At the HSE06 level, BaTa2Se6 (C2/m) shows a mean distance from Se to its nearest neighbour of 2.460 Å.
At the SevenNet-l3i5+D3(BJ) (machine-learned potential) level, O substituting for N (site 2 of 4) in MgAl6HfN8 (C2/m) (1 in 16) shows a substitution energy of -1.5 eV.
At the PBEsol level, FeCoNi6 (Cmcm) shows a formation energy of 0.0 eV/atom.
According to PBEsol, a neutral Zn vacancy in SrIr2Zn (R-3m) (32-atom cell) has a density of states within about 0.4 eV of the Fermi level of 0.771 states/eV per atom.
At the MACE-MPA-0 (machine-learned potential) level, Cs4PtO4 (C2/m) shows a volume of 26 Å³/atom.
According to DD-r²SCANH, MgCd3SeTe3 (R3m) has a computed widest gap near the Fermi level of 1.910 eV and a computed gap between filled and empty levels of 1.910 eV.
According to optB86b-vdW, a neutral As-on-In antisite (site 3 of 7) in In7PAs4Sb2 (R3m) (42-atom cell) has a net spin moment of the cell of 0.038 μB and a largest spin moment on one atom of 0.005 μB.
According to r²SCAN, the YWO4 (010) surface (C2/c) (d_slab = 16.4 Å) has a mean distance to the nearest neighbour of 1.947 Å, a distance between the film's outermost nuclei of 15.73 Å and a shortest distance between two atoms of 1.799 Å.
At the PBEsol level, a (010)-oriented film of Hg3ZnS4 (thickness t ≈ 8 Å (ordered-cell indices)) shows an ionization potential of 5.7 eV.
At the SOGGA level, titanium at the copper position (Ti_{Cu}) in cubic Cu3N (sublattice concentration 1/24) shows a largest spin moment on one atom of 0.582 μB.
At the HSE06 level, the Au6Ag5Ge (001) surface (Immm) (d_slab = 18.3 Å) (remark: doubtful: it includes the strain energy of another functional's geometry) shows a surface energy of 0.9 J/m2.
According to SOGGA, sulfur at the fluorine position (S_{F}) in MgTl2MnF6 (Fm-3m) (sublattice concentration 1/18) (remark: doubtful: the moment doesn't fit the electron count, so bands are partly filled on this k-mesh) has a net spin moment of the cell of 14.81 μB and a largest spin moment on one atom of 4.546 μB.
According to LDA, a (100)-oriented film of Y2Pd2In (thickness of about 8 Å, with substitution of the outermost Pd by Pt) has a density of states within about 0.2 eV of the Fermi level of 0.694 states/eV per atom.
At the BLYP level, the Y5Ir4Ni (110) surface (P4/mmm) (d_slab = 4.7 Å) shows a work function of 2.4 eV.
At the PBEsol+U level, chromium at the tin position (Cr_{Sn}) in Sr2SnO4 (P42/ncm) (sublattice concentration 1/4) shows a net spin moment of the cell of 2 μB and a largest spin moment on one atom of 1.979 μB.
According to PET-OMAD-S (machine-learned potential), the Nb2Ru (11-20) surface (P-3m1) (d_slab = 9.0 Å) has a surface energy of 2.4 J/m2.
At the HSE06 level, CsK2Au2 (Cmc21) shows a computed band gap of 0.0 eV.
According to PBEsol, CSnPb2 (Pmn21) (remark: doubtful: the cell and its end members may not have kept one structure) has an energy of mixing from CPb3 and CSn3 in the Pmmn structure of 34.16 meV/atom.
According to r²SCAN, a neutral vanadium-on-tantalum antisite defect in TaNb4VN6 (R3) (48-atom supercell, referenced to the pure elements) has a formation energy of 0.4 eV.
At the SevenNet-0 (machine-learned potential) level, CoAg2Al2 (Fmmm) shows a volume of 16 Å³/atom.
According to rev-vdW-DF2, a neutral boron interstitial (B_{i}) in Hf4CuGa (P4/mcc) (24-atom supercell) has a density of states within about 0.4 eV of the Fermi level of 0.949 states/eV per atom.
According to MACE-MPA-0 (machine-learned potential), the Cs2OsCl6 (111) surface (Fm-3m) (d_slab = 11.7 Å) has a surface energy of 0.1 J/m2.
At the PBEsol level, Rh8FeCo (Cmmm) shows a mean distance from Fe to its 12 nearest neighbours of 2.593 Å.
According to r²SCAN, a neutral vacancy on the copper sublattice (V_{Cu}) in CuS2 (R-3m) (24-atom supercell) has a mean outward shift of the defect site's first shell of neighbours of 0.005 Å and a largest shift of a host atom of 0.059 Å.